1. 4H-SiC in P63mc, Be on Si's site next to Mg on Si's site, on the quasi-cubic site of Si and the quasi-cubic site of Si, net spin 0 μB at charge -2 and 1 μB at charge -3, in a metastable form at charge -3: HISS + one-dimensional multiphonon theory with HSE06 coupling (remark: the spin is unsure; a lower electronic state was found; the pair isn't bound at some charges; such values missed their lab check badly, and real capture can be far faster) direct NMP electron capture cross section, 300 K, charge state -2 4.2e-21 cm²